First-principles data

| Formula | Space group | System | Theory | Result | observed |
|---|---|---|---|---|---|
| Mg2Hg7Se2S7 | Imm2 | - | r²SCAN+rVV10 | density ρ 6.63 g/cm3; formation energy with respect to competing phases 53 meV per atom; energy of cohesion 2.50 eV atom⁻¹ | - |
| Ba2Pd6Si | P-3m1 | - | DFT (r2SCAN) | density ρ 8.66 g/cm3; energy of cohesion 4.24 eV atom⁻¹; Fermi-level density of states 0.238 per eV per atom | - |
| Li3SbTe3 | Pna21 | - | r²SCAN+D4 | density ρ 4.46 g/cm3; formation energy with respect to competing phases 50 meV per atom | - |
| Ir2InB | P-62m | - | DFT (r2SCAN) | density ρ 14.10 g/cm3; formation energy with respect to competing phases 6 meV per atom; energy of cohesion 5.97 eV atom⁻¹; Fermi-level density of states 0.25 per eV per atom | - |
| K15N16HO16F32 | Cm | - | r²SCANh | density ρ 2.23 g/cm3; formation energy with respect to competing phases 14 meV per atom | - |
| NiSn | P6₃/mmc | - | DFT (r2SCAN) | density ρ 8.67 g/cm3; formation energy with respect to competing phases -16 meV per atom; energy of cohesion 4.17 eV atom⁻¹; Fermi-level density of states 0.48 per eV per atom | - |
| Ti8O15 | Cmm2 | - | DFT (r2SCAN) | density ρ 3.80 g/cm3; formation energy with respect to competing phases 64 meV per atom; energy of cohesion 6.71 eV atom⁻¹; Fermi-level density of states 0.09 per eV per atom | - |
| Ti₅Ru₆Sb₃ | R3m | - | DFT (r2SCAN) | density ρ 8.63 g/cm3; formation energy with respect to competing phases 17 meV per atom; energy of cohesion 5.60 eV atom⁻¹; Fermi-level density of states 0.67 per eV per atom | - |
| Tm2V2O7 | P21 | - | r²SCAN+U | density ρ 7.54 g/cm3; formation energy with respect to competing phases 36 meV per atom | - |
| ceria (CeO2) | Fm-3m | - | DFT (r2SCAN) | density ρ 7.11 g/cm3; formation energy with respect to competing phases -129 meV per atom; energy of cohesion 6.94 eV atom⁻¹ | density 7.13 g/cm³ (fluorite) |
| Hf2TaW2C5 | P3m1 | - | DFT (r2SCAN) | density ρ 14.26 g/cm3; formation energy with respect to competing phases 92 meV per atom; energy of cohesion 8.04 eV atom⁻¹; Fermi-level density of states 0.29 per eV per atom | - |
| Ca12Sb3(BO3)4As | P63/mmc | - | DFT (r2SCAN) | density ρ 3.35 g/cm3; formation energy with respect to competing phases 3 meV per atom; energy of cohesion 5.55 eV atom⁻¹ | - |
| PbNb₂S₄ | R-3m | - | r²SCAN+rVV10 | density ρ 5.98 g/cm3; formation energy with respect to competing phases 56 meV per atom; energy of cohesion 5.27 eV atom⁻¹; Fermi-level density of states 0.61 per eV per atom | - |
| TaTeSe | P-3m1 | - | r²SCAN+rVV10 | density ρ 8.57 g/cm3; formation energy with respect to competing phases 26 meV per atom; energy of cohesion 5.17 eV atom⁻¹; Fermi-level density of states 0.13 per eV per atom | - |
| PrWN₃ | Pnma | - | DFT (r2SCAN) | density ρ 9.72 g/cm3; formation energy with respect to competing phases 43 meV per atom; Fermi-level density of states 0.05 per eV per atom | - |
| Ni₉Pt₂Sb | P-3m1 | - | DFT (r2SCAN) | density ρ 11.87 g/cm3; formation energy with respect to competing phases 37 meV per atom; energy of cohesion 4.70 eV atom⁻¹; Fermi-level density of states 0.94 per eV per atom | - |
| Ta₃CdP₂S₂ | P-62m | - | DFT (r2SCAN) | density ρ 8.93 g/cm3; formation energy with respect to competing phases 11 meV per atom; energy of cohesion 5.69 eV atom⁻¹; Fermi-level density of states 0.23 per eV per atom | - |
| ZnV2O6 | Cmce | - | DFT (r2SCAN) | density ρ 4.17 g/cm3; formation energy with respect to competing phases 10 meV per atom; energy of cohesion 5.42 eV atom⁻¹ | ZnV2O6 (C2): density 4.35 g/cm³ |
| ScCo₂Ge | Fm-3m | - | DFT (r2SCAN) | density ρ 7.43 g/cm3; energy of cohesion 4.75 eV atom⁻¹; Fermi-level density of states 0.23 per eV per atom | - |
| hcp Cu | P63/mmc | no spin | DFT (r2SCAN) | density ρ 9.24 g/cm3; energy of cohesion 3.88 eV atom⁻¹; Fermi-level density of states 0.312 per eV per atom | Cu (fcc, Fm-3m): density 8.94 g/cm³, cohesive energy 337.6 kJ/mol (heat of sublimation at 298 K) |
| CsPt50 | I4/m | - | DFT (PBEsol) | density ρ 21.05 g/cm3; formation energy with respect to competing phases 104 meV per atom; Fermi-level density of states 1.91 per eV per atom | - |
| rock-salt HfN | Fm-3m | - | DFT (PBEsol) | density ρ 14.02 g/cm3; formation energy with respect to competing phases 19 meV per atom; Fermi-level density of states 0.30 per eV per atom | density 13.8 g/cm³ (NaCl type, X-ray density) |
| AuAl31As31I | R3m | - | r²SCANh | density ρ 3.92 g/cm3 | - |
| ordered Sn₁.₅Si₀.₅O₆P | P1 | - | DFT (r2SCAN) | density ρ 4.33 g/cm3; formation energy with respect to competing phases 43 meV per atom; energy of cohesion 5.27 eV atom⁻¹ | - |